{"formula": "tetragonal Sc4HfNi5", "sg": "P4/mmm, #123", "xc": "DFT (r2SCAN)", "volume [Å³/atom]": 16}
{"formula": "monoclinic Mg4CdHg5Te10", "sg": "C2, #5", "xc": "hybrid DFT (HSE06)", "energy of mixing from Mg2Cd3Te5 and Mg2Hg3Te5 in the I-4m2 structure [meV/atom]": 0.871}
{"formula": "rhombohedral HfNb2WC3", "sg": "R3m, #160", "case": "molybdenum replacing niobium (MoNb) (3-fold site), on 1 of 14 sublattice sites", "xc": "hybrid DFT (HSE06)", "substitution energy [eV]": 0.5}
{"formula": "rhombohedral Na3YCl6", "sg": "R-3, #148", "xc": "hybrid DFT (HSE06)", "formation energy [eV/atom]": -2.2}
{"formula": "Hf3Zr3FeSn2", "sg": "P-62m", "xc": "hybrid DFT (HSE06)", "theoretical band gap [eV]": 0.0}
{"formula": "CoAsO4", "sg": "Pnc2", "case": "neutral Co vacancy, 48-atom cell", "xc": "DD-PBE0", "remark": "doubtful", "theoretical widest gap near the Fermi level [eV]": 1.113}
{"formula": "orthorhombic Ga4NP2Sb", "sg": "Fmm2, #42", "xc": "hybrid DFT (HSE06)", "remark": "doubtful: the cell may not be fully relaxed", "volume [Å³/atom]": 19}
{"formula": "hexagonal Ti3Ir2Zn3", "sg": "P-62m, #189", "case": "neutral iridium on the titanium site (IrTi), 24-site supercell", "xc": "DFT (r2SCAN)", "mean outward shift of the defect site's first shell of neighbours [Å]": -0.016, "largest shift of a host atom [Å]": 0.092}